harmonic transition-state theory on optB88-vdW//rev-vdW-DF2 run on the reaction CHC(C)OH* → CHC(C)O* + H* on Ir(211) (remark: the same calculation in rev-vdW-DF2 missed its lab check on barriers) finished: log10 of the forward rate constant in s⁻¹ (200 °C) = 6.7, log10 of the forward rate constant in s⁻¹ (300 °C) = 7.7, log10 of the forward rate constant in s⁻¹ (400 °C) = 8.5, log10 of the backward rate constant in s⁻¹ (300 °C, per site at unit coverages) = 5.7
PBEsol on HSE06 geometries run on diamond-cubic Ge, substitutional nitrogen, at the measured lattice, charge 0, spin 1/2, about C3v symmetry, nucleus: Ge with 4 Ge at 2.45 to 2.48 Å, 4.21 Å from the atom with the most spin, mean of 3 alike (remark: probably depends on the cell's size; sensitive to the k-mesh; rough, as it's sensitive to the k-mesh; the isotropic part lacks core polarization) finished: isotropic ⁷³Ge hyperfine coupling a = -0.48 MHz, axial ⁷³Ge hyperfine coupling b (A∥ = a + 2b) = -0.36 MHz
optB88-vdW//rev-vdW-DF2 run on c-[C(C(C)(CH3))CHCHC(CH2)CHCH] adsorbed on Ru(10-11) (remark: the same calculation in rev-vdW-DF2 missed its lab check) finished: formation energy (against CH4(g) and H2(g)) = 6.96 eV
HSE06 + Boltzmann transport with a constant mean free path run on cubic Li2AuGe (F-43m), r2SCAN structure (remark: the same calculation in r2SCAN missed its lab check) finished: ordinary weak-field Hall coefficient at 295 K (negative if electron-like) = 2.01 ×10⁻¹⁰ m³/C
ωB97X-D3(BJ) run on gaseous TiO⁻, doublet, anion of: titanium monoxide finished: Hirshfeld charge on the Ti atom = -0.46 e, Hirshfeld charge on the O atom = -0.54 e, Hirshfeld spin population on the Ti atom = 1.05, Hirshfeld spin population on the O atom = -0.05
PBEsol run on polar Pca2₁ phase of HfO2 with 6.25 cat.% Si, clamped to the polar phase's (001) plane at -1% biaxial strain, in its own lowest orientation, one quasi-random Hf30Si2O64 cell (remark: not checked against measurements) finished: shortest edge of the pseudocubic cell = 4.938 Å, middle edge of the pseudocubic cell = 5.045 Å, longest edge of the pseudocubic cell = 5.212 Å
HSE06 run on rhombohedral perovskite LaAlO3, hydrogen in an interstitial position, in its lowest form at each charge (remark: rough, as the host's stress is far from linear; not checked against measurements) finished: change in formation energy at a hydrostatic volume change of -1.5% (charge +1, Fermi level at the valence band top) = 78 meV, change in formation energy at a hydrostatic volume change of +1.5% (charge +1, Fermi level at the valence band top) = -78 meV, change in formation energy at +2% biaxial strain in the (001) plane (charge +1, Fermi level at the valence band top) = -118 meV, change in formation energy at +1% strain under uniaxial stress along [100] in the most favourable orientation (charge +1, Fermi level at the valence band top) = 2 meV
PBEsol ΔSCF on r²SCAN+rVV10 geometries run on β-Si3N4(0001) surface with 6.0 NH2 and 6.0 NH groups per nm², Hf atom (bonded to 4 Cl, and to N of the surface) of intact adsorbed HfCl4, coverage 0.67 per nm² (remark: its lab check passed, but had no case like this; its calibration, in a metal, may not carry over; less sure, as electrons probably drifted into a level that the hole pulls down; less sure for a transition metal in a compound) finished: core-level Hf 4f7/2 binding energy (from the vacuum level of the adsorbate-free surface, calibrated to one measured line) = 21.21 eV
RPBE + Boltzmann transport with electron-phonon scattering run on γ-TiAl (P4/mmm) (remark: the same calculation in r2SCAN missed its lab check on Hall coefficients for a constant mean free path) finished: ordinary weak-field Hall coefficient at 295 K (negative if electron-like) (field along a) = -1.31 ×10⁻¹⁰ m³/C, ordinary weak-field Hall coefficient at 295 K (negative if electron-like) (field along c) = -0.250 ×10⁻¹⁰ m³/C, ordinary weak-field Hall coefficient at 295 K (negative if electron-like) (averaged over directions) = -0.954 ×10⁻¹⁰ m³/C, phonon-limited Hall mobility at 295 K (from the means over directions) = 4.9 cm²/(V s)
HSE06 on r²SCAN geometries run on glassy In2O3, In atom (neighbours O at 2.08, 2.13, 2.16, 2.20 and 2.23 Å; nearest metal In at 3.08 Å; 4.96 Å from the defect) at an O vacancy holding one H (charge 0; as H on metal; the missing O was bonded to 3 In; nearest metals In at 2.1 Å, In at 2.5 Å, In at 2.5 Å, In at 3.3 Å and In at 3.6 Å) (remark: a learned potential made the glass; it may ionize in a larger cell; this form is never the stable one in HSE06) finished: net s spin on the atom (in its PAW sphere) = 0.004 electrons, net p spin on the atom (in its PAW sphere) = 0.002 electrons, net d spin on the atom (in its PAW sphere) = 0.001 electrons
r²SCAN on r²SCAN+rVV10 geometries run on amorphous SiO2 surface with OH at an areal density of 4.1 nm⁻², C atom (in C3H7AlO; bonded to H, O and 2 C) of the adsorbed product of the step O-H* + O-AlMe(OiPr)* → (O)2Al(OiPr)* + CH4 (earlier: AlMe2(OiPr) monomer binds at O-H and loses Me as CH4), coverage 0.69 per nm² (remark: one small patch, and a learned potential made the glass; the surface is metastable, as it has a lower form; the product may have lower forms) finished: Bader charge of C (ground state) = 0.53 e, Bader charge of C (with the core hole, counting its charge) = -0.54 e, adsorbate's gain of Bader electrons with the core hole (which overstates the charge transfer) = 0.09
rev-vdW-DF2 run on TiO2 (anatase, (101) surface, no adsorbates), ordered monolayer of the thiol C12H23F3S (R-SH → RS* + H*, R = 12,12,12-trifluorododecyl, H* on a surface anion), 2.58 molecules per nm², 1 per cell (remark: this kind of calculation missed its lab check; such tilts were far too large; protons moved, so the layer isn't quite the equation's product) finished: tilt of the tails from the surface normal = 63 degrees
rev-vdW-DF2 run on CH2C(a) → CHC(a) + H(a) on the Si-terminated (10-12) face of NbSi2 (remark: not checked against measurements) finished: reaction energy (each species adsorbed separately) = -0.15 eV
r²SCAN+rVV10//rev-vdW-DF2 run on CH2CCCHCHCH adsorbed on the Rh(211) surface (remark: the same calculation in rev-vdW-DF2 missed its lab check; the slab's lower magnetic state isn't used) finished: formation energy (against CH4(g) and H2(g)) = 5.59 eV
HSE06 run on polar orthorhombic (Pca21) Hf0.5Zr0.5O2 with Y on 3.12% of the cation sites, Sc on 3.12% of the cation sites and compensating vacancies on 1.56% of the O sites, stress-free, one quasi-random Hf15Zr15YScO63 cell, single domain, axis 1 the long one and 3 along the polarization as counted from fluorite (remark: not checked against measurements) finished: elastic constant C44 = 88 GPa, elastic constant C55 = 79 GPa, elastic constant C66 = 116 GPa
transition-state theory on HSE06-D3(BJ)//r²SCAN+rVV10 run on a-Al2O3 slab with 7.2 surface OH per nm², reaction C3H9OSi* + H2 → C3H10OSi + H* at a full inhibitor layer of (diethylamino)trimethylsilane (bound by SiMe3(NEt2) + H* → SiC3H9* + C4H11N; 2.7 per nm²), 1.11 nm² cell, gas at 10 Pa (remark: r2SCAN+rVV10 missed its lab check on layers' densities and losses; one patch of a glass that a learned potential made; the slab has a lower form) finished: Arrhenius activation energy of the reaction from the adsorbed state (250 °C) = 1.58 eV, log10 of the rate constant of the reaction from the adsorbed state in s⁻¹ (250 °C) = -5.0, log10 of the reverse rate constant in s⁻¹ (250 °C) = 7.7, Arrhenius activation energy of desorption of the gaseous product (250 °C) = 1.23 eV, log10 of the rate constant of desorption of the gaseous product in s⁻¹ (250 °C) = 6.6, log10 of the reaction probability per collision (250 °C) = -19.2
optB88-vdW//r²SCAN+rVV10 run on W (110), bare, reaction [S]* + Ta(NtBu)(NMe2)3 → NMe2* + [S]Ta(NtBu)(NMe2)2* (Ta(NtBu)(NMe2)3 = (tert-butylimido)tris(dimethylamido)tantalum) at a full inhibitor layer of butanethiol (bound by BuSH → C4H9* + S* + ½ H2; 2.7 per nm²), 1.48 nm² cell (remark: not checked against measurements; from a constrained structure, not a true saddle) finished: transition-state energy (relative to the separated reactants) = 0.80 eV, activation barrier (from the adsorbed state) = 1.96 eV
r²SCAN + T-matrix and Boltzmann transport run on 2H-AlN, manganese substituting for aluminum, charge +2, 2 unpaired electrons, no free-carrier scattering, 1e20 defects/cm³, averaged over directions (remark: this method missed its lab check on dopants that give free carriers; the defect's scattering is probably a little low; leaves out scattering by the defect's spin or reorientation) finished: lattice thermal conductivity at 300 K (with only the defect's force-constant change) = 253 W/(m K)
HSE06 on r²SCAN geometries run on amorphous mixed oxide of indium, gallium and zinc in the atomic proportions 2:1:1, Zn atom (bonded to 4 O; 3.28 Å from the defect) at an O vacancy holding one H (charge +1; as H on metal; the missing O was bonded to 2 In and 2 Zn; nearest metals Zn at 2.0 Å, In at 2.2 Å, In at 2.2 Å, Zn at 2.5 Å and Zn at 3.5 Å) (remark: such values missed their lab check; a learned potential made the glass) finished: quadrupole coupling C_Q of ⁶⁷Zn = 14.2 MHz
r²SCAN run on hexagonal ZnO (P63mc) with Nb substituting for 2.78% of the Zn atoms (1.2×10²¹ cm⁻³), periodic array of neutral dopants, at the undoped r2SCAN lattice, site symmetry m, no spin-orbit coupling (remark: not checked against measurements; another form is close in energy, and other methods may prefer it; dopant states pin the Fermi level, so the carrier count is an estimate) finished: Fermi level above the conduction band edge = 1.330 eV
r²SCAN run on Ru→Al substitution (Ru in place of Al) at the Σ3 (112)[1-10] symmetric tilt GB in CsCl-structure RuAl, substituting on the most open Al site, one antisite atom per 0.87 nm² (remark: not checked against measurements; the host has moments that may be an artifact) finished: segregation energy from a substitutional site in bulk RuAl (negative if bound) = -0.98 eV
transition-state theory with Eckart tunneling on ωB97M-V//ωB97X-D3(BJ) run on gas-phase reaction Si(OCH3)3(CH2CH2CH3) + SiF(OSiH3)3 → SiF(OCH3)2(CH2CH2CH3) + Si(OCH3)(OSiH3)3, second reactant: a molecular model of a fluoride; surface modeled: silica (remark: not checked against measurements; part of the path wasn't followed, so the barrier may be higher) finished: log10 of the reaction probability per collision (100 °C, high-pressure limit) = -16.6, log10 of the reaction probability per collision (200 °C, high-pressure limit) = -14.9, log10 of the reaction probability per collision (300 °C, high-pressure limit) = -13.7, log10 of the reaction probability per collision (400 °C, high-pressure limit) = -12.8
r²SCAN+rVV10 run on Cl/Si(001)-(2×1) with ε∥ = +3.0%, reaction H(g) + Cl* → HCl(g) (abstraction by a radical) at a surface Si atom, 2.51 nm² cell finished: H-Cl distance at the transition state (a bond that the reaction forms) = 1.69 Å, Si-Cl distance at the transition state (a bond that the reaction breaks) = 2.21 Å, lower bound on the transition state's imaginary frequency = 698 cm-1
r²SCAN-D4//ωB97X-D3(BJ) run on the gas-phase dissociative ionization e⁻ + W(SiMe3)F5 → WF5⁺ + SiMe3 + 2 e⁻ (remark: not checked against measurements) finished: thermochemical threshold energy at 0 K = 10.73 eV
RPBE on r²SCAN geometries run on W_Ta substitutional defect in amorphous TaC, mean over sites (remark: not checked against measurements; a learned potential made the glass) finished: substitution energy (against bulk W and bulk Ta) = 1.07 eV
r²SCAN run on amorphous indium zinc oxide with an atomic In:Zn ratio of 5:1, In atom (bonded to 6 O; 3.76 Å from the defect) at an O vacancy holding two H (charge +2; as one H on metal and a hydroxyl; the missing O was bonded to 4 In and 1 Zn; nearest metals Zn at 2.0 Å, In at 2.3 Å, In at 2.6 Å, In at 2.7 Å and In at 2.8 Å) (remark: not checked against measurements; a learned potential made the glass; without the cell's charged background, about 0.2 eV higher per unit of positive charge; with the core hole its sign may differ) finished: initial-state In 1s binding-energy shift (relative to its element's mean in the defect-free film) = 0.73 eV, initial-state In 1s binding-energy shift (relative to the same atom without the defect) = 0.01 eV
HSE06 run on monoclinic HfO2, boron in an interstitial position (remark: a lower state may be missing; a further charge may be stable; this method missed its lab check) finished: highest stable charge = 3 e, lowest stable charge = -1 e
PBE0-D3(BJ)/SMD//B3LYP-D4 run on Si(OH)3-NH2 + H2O reaction in aqueous solution (Si–N cleavage, silicon nitride cluster model), 6 further explicit waters, in pure water, an alternative to the lowest path found, associative path (remark: this method missed its lab check; ωB97M-V's Si-N barriers are far below those from measured etch rates) finished: Gibbs energy barrier at 25 °C (largest rise from the reactants or any minimum reached first) = 41.1 kJ/mol
PBE0-D3(BJ)/SMD//B3LYP-D4 with 12 explicit outer waters run on aqueous half-reaction [Co(C6H5N3)(H2O)5]³⁺ + e⁻ ⇌ [Co(C6H5N3)(H2O)5]²⁺, ligand, in any protonation state: benzotriazole (remark: the method's mean absolute error on like measurements is 0.19 V) finished: standard reduction potential vs SHE = 1.94 V
PBEsol + Boltzmann transport with a constant mean free path run on Sc3RuC4 (Immm), r2SCAN structure, axes a < b < c (remark: the same calculation in r2SCAN missed its lab check; the lattice has imaginary phonons at 295 K in one or more functionals; the mean Hall coefficient's sign depends on the scattering that is assumed; so anisotropic that a polycrystal's value can lie far from the mean) finished: ordinary weak-field Hall coefficient at 295 K (negative if electron-like) (field along a) = -0.506 ×10⁻¹⁰ m³/C, ordinary weak-field Hall coefficient at 295 K (negative if electron-like) (field along b) = -5.70 ×10⁻¹⁰ m³/C, ordinary weak-field Hall coefficient at 295 K (negative if electron-like) (field along c) = -0.791 ×10⁻¹⁰ m³/C, ordinary weak-field Hall coefficient at 295 K (negative if electron-like) (averaged over directions) = -2.33 ×10⁻¹⁰ m³/C
r²SCAN-D4//ωB97X-D3(BJ) run on the gas-phase oxidative addition RhH(CO)3 + SiH2Cl2 → RhH2(SiHCl2)(CO)3 (remark: the same calculation in ωB97M-V missed its lab check on transition metals' reaction enthalpies) finished: reaction enthalpy at 298 K = -78.3 kJ/mol
harmonic transition-state theory on RPBE//rev-vdW-DF2 run on elementary step AlCl2I* → AlClI* + Cl* at the Al/Sc-terminated (111) surface of Al3Sc finished: log10 of the forward rate constant in s⁻¹ (200 °C) = 8.9, log10 of the forward rate constant in s⁻¹ (300 °C) = 9.6, log10 of the forward rate constant in s⁻¹ (400 °C) = 10.1, log10 of the backward rate constant in s⁻¹ (300 °C, per site at unit coverages) = 9.4, log10 of the reaction probability per collision from the gas (300 °C) = 0.0